1. CH₃CH₂I* → CH₂CH₂I* + H* on Cp-precovered Ir(111) (1.9 Cp/nm²), surface cell area 1.61 nm²: harmonic transition-state theory on r2SCAN+rVV10//rev-vdW-DF2 (remark: the same calculation in rev-vdW-DF2 missed its lab check on clean surfaces' barriers; the layer has a lower arrangement that the search missed; further bonds break past the saddle) log10 of the forward rate constant in s⁻¹ (200 °C) 11.1, log10 of the forward rate constant in s⁻¹ (300 °C) 11.4, log10 of the forward rate constant in s⁻¹ (400 °C) 11.7, log10 of the backward rate constant in s⁻¹ (300 °C, per site at unit coverages) 8.8
2. reaction Ru(acac)2(CO)2* → Ru(acac)(CO)2* + acac* on Ru(10-15) precovered with 1.2 acac per nm², 1.69 nm² cell, acac: acetylacetonate: harmonic transition-state theory on rev-vdW-DF2 (remark: this method missed its lab check on clean surfaces' barriers; DFT didn't follow the whole path; may be too fast, as any rise to the separated fragments isn't counted) log10 of the forward rate constant in s⁻¹ (200 °C) 7.0, log10 of the forward rate constant in s⁻¹ (300 °C) 8.3, log10 of the forward rate constant in s⁻¹ (400 °C) 9.2, log10 of the reaction probability per collision from the gas (300 °C, if the layer doesn't block it) 0.0
3. BHCl₂* dissociation to BCl₂* + H* at the (100) surface of rhodium: harmonic transition-state theory on RPBE//rev-vdW-DF2 (remark: the saddle is mainly another motion than the bond's breaking; further bonds break past the saddle) log10 of the forward rate constant in s⁻¹ (200 °C) 12.7, log10 of the forward rate constant in s⁻¹ (300 °C) 12.7, log10 of the forward rate constant in s⁻¹ (400 °C) 12.7, log10 of the backward rate constant in s⁻¹ (300 °C, per site at unit coverages) 10.1, log10 of the reaction probability per collision from the gas (300 °C) 0.0
4. reaction Mo(PhMe)2* → Mo(cyclo[C(CH2)CHCHCHCHCH])(PhMe)* + H* on Mo(110) precovered with 9.1 O per nm², surface cell area 1.75 nm²: harmonic transition-state theory on optB88-vdW//rev-vdW-DF2 (remark: the same calculation in rev-vdW-DF2 missed its lab check on clean surfaces' barriers; includes a transfer of charge that depends on the cell, and is probably overstated; the barrier may be too high, as the path starts above the reactants' lowest state; the layer rearranges into a higher form than its reference, and a lower one may exist) log10 of the forward rate constant in s⁻¹ (200 °C) -1.6, log10 of the forward rate constant in s⁻¹ (300 °C) 0.9, log10 of the forward rate constant in s⁻¹ (400 °C) 2.6